crystal & case & method & remark & result \\
\hline
the aqueous cleavage of the Si-O bond of SiF3-OPO(OH)2 (a cluster model of phosphosilicate glass) by water & 3 further explicit waters, in pure water, associative path & PBE0-D3(BJ)/SMD//B3LYP-D4 & this method missed its lab check & ΔG(separated reactants → reactant complex) at 25 °C -22.5 kJ mol⁻¹; ΔG‡(TS1) vs. separated reactants (Si–O formation, 25 °C) -5.5 kJ mol⁻¹; Gibbs free energy of the first intermediate (adduct) relative to the separated reactants at 25 °C -30.8 kJ mol⁻¹; ΔG‡(TS2, H transfer) measured from the separated reactants at 25 °C -25.9 kJ mol⁻¹; ΔG(IM2) relative to isolated reactants (adduct, T = 25 °C) -42.9 kJ mol⁻¹; free energy of the third transition state (Si-O bond breaking) with respect to the isolated reactants at 25 °C -22.1 kJ mol⁻¹ \\
HF$_{2}$⁻ attack on a Ti(OH)$_{2}$F-OTi(OH)$_{3}$ cluster representing TiO$_{2}$ with Ti–O bond rupture in aqueous medium & 3 further explicit waters, etchant at 1 mol/L, a path on which the metal first binds the new group & ωB97M-V/C-PCM//B3LYP-D4 & this method missed its lab check; includes the metal's uptake of water; the metal may hold too few waters; forms with a further bridge, which can be much lower, were left out & ΔG(separated reactants → reactant complex) at 25 °C 15.0 kJ mol⁻¹; Gibbs free energy of the first transition state (Ti-F bond formation and H transfer) relative to the separated reactants at 25 °C 4.7 kJ mol⁻¹; free energy of intermediate 1 (bond not yet cleaved, new ligand other than water bound to the metal) at 25 °C with respect to the separated reactants -45.4 kJ mol⁻¹; ΔG of TS2 vs. separated reactants (Ti–F formation, 25 °C) -22.2 kJ mol⁻¹; free energy of intermediate 2, with the bond unbroken and a new non-aqua ligand on the metal centre, relative to the isolated reactants at 25 °C -78.1 kJ mol⁻¹; free energy of the third transition state (Ti-O bond breaking) with respect to the isolated reactants at 25 °C -17.4 kJ mol⁻¹ \\
the aqueous oxidation of the Si-H bond of Si(SiH3)3-H (a cluster model of silicon) by peracetic acid with HF & 3 further explicit waters, etchant at 1 mol/L, its parts already together, one-step oxidation & r2SCAN-D4/SMD//B3LYP-D4 & this method missed its lab check & ΔG(separated reactants → reactant complex) at 25 °C 23.2 kJ mol⁻¹; Gibbs free energy of activation relative to the separated reactants at 25 °C (Si–O and H–O forming, Si–H and O–O breaking, 4 H transferred) 74.8 kJ mol⁻¹; G(product complex) − G(separated reactants) at 25 °C -371.5 kJ mol⁻¹ \\
Hf-N bond breaking at the oxidized surface of hafnium nitride (modeled by the cluster Hf(OH)$_{3}$-NHHf(OH)$_{3}$) by an aqueous F⁻ etchant & 3 further explicit waters, etchant at 1 mol/L, a path on which the metal first binds the new group & LC-ωPBE-D3(BJ)/SMD//B3LYP-D4 & this method missed its lab check; includes the metal's uptake of water; the metal may hold too few waters; forms with a further bridge, which can be much lower, were left out & ΔG(separated reactants → reactant complex) at 25 °C -131.4 kJ mol⁻¹; Gibbs free energy of the first transition state (Hf-F bond formation and H transfer) relative to the separated reactants at 25 °C -126.0 kJ mol⁻¹; ΔG of the intermediate vs. separated reactants (bond intact, new ligand other than H2O on the metal, 25 °C) -195.8 kJ mol⁻¹; Gibbs energy of the Hf–N cleavage transition state (TS2) at 25 °C measured from the reactants at infinite separation -106.0 kJ mol⁻¹; G(product complex) − G(separated reactants) at 25 °C -219.9 kJ mol⁻¹ \\